First-principles data

Within r2SCAN meta-GGA, Ag₂F₅ (space group P1̄) is found to have a single-crystal elastic constant C45 of 13.3 GPa, a single-crystal elastic constant C46 of 1.0 GPa and a single-crystal elastic constant C56 of 2.7 GPa.
Within r2SCAN meta-GGA, LaCu₃Zn₂ (space group Cmmm) is found to have a shear modulus G of 38.8 GPa, a Young's modulus E of 103 GPa, a Poisson's ratio σ of 0.32, a crystallographic density D_x of 7.75 g/cm3, a bulk modulus of 96.6 GPa and a universal anisotropy index A^U of 0.30.
Within r2SCAN meta-GGA, RhPt₂Ag (space group R3̄m) is found to have a local magnetic moment on Rh of 0.67 Bohr magnetons and a local magnetic moment on Pt of 0.18 Bohr magnetons.
Within r2SCAN shifted to the HSE06 gap, CdPa₂NpO₈ (space group I4̄m2) is found to have a refractive index in the long-wavelength limit of 2.18, an ion-clamped dielectric constant of 4.74, an index of refraction at 589 nm of 2.23, a long-wavelength refractive-index anisotropy of 0.003, a birefringence at a wavelength of 589 nm of 0.003 and a reciprocal dispersive power of 30.